DFT results

| crystal | system | method | remark | result |
|---|---|---|---|---|
| transition state of the gas-phase protolysis Hf(N(CH3)2)4 + CH3CH(CH3)OH → Hf(CH3CH(CH3)O)(N(CH3)2)3 + HN(CH3)2 | singlet path | ωB97X-D3(BJ) | - | H···N separation in the nascent bond 1.50 Å; Mayer bond order (MBO) of the H–N bond being formed 0.24 |
| β-Si3N4(10-10) slab terminated by 4.5 NH2 and 4.5 NH per square nanometer of surface | C atom (bonded to 3 H and Al; C-Al 1.98 Å) of intact adsorbed AlMe2Cl, coverage 0.76 per nm² | PBEsol ΔSCF on r2SCAN+rVV10 geometries | its lab check passed, but had no case like this | BE(C 1s) relative to E_vac of the surface prior to adsorption (single-line experimental calibration) 287.84 eV |
| clean Si(111)-(2×2) adatom reconstruction | reaction SiCl4(g) → SiCl3* + Cl* (dissociative adsorption; SiCl3 goes to the Si rest atom and Cl to the Si adatom) at an adatom and the nearest rest atom (bare Si and bare Si), 1.54 nm² cell | HSE06-D3(BJ)//r2SCAN+rVV10 | its k-points omit Γ, so the gap may be too wide | calculated band gap of the thin slab before the reaction step (surface states included) 1.11 eV; vacuum-referenced highest occupied level of the unreacted slab -5.26 eV; slab LUMO energy relative to vacuum before the reaction step -4.16 eV; calculated band gap E_g of the thin slab with its surface states in the product-adsorbed configuration 1.01 eV |
| Sr-deficient perovskite SrZrO3 with 1 Sr-site vacancy and 1 Sr-site Zr per 8 f.u. | lowest arrangement found, stress-free, space group Pmm2 | GGA-PBEsol | not checked against measurements | lowest optical phonon frequency ω(Γ) for the 39-atom cell with no LO-TO correction 39 1/cm; highest optical phonon frequency at q = 0 (39-atom cell, no non-analytical correction) 795 1/cm |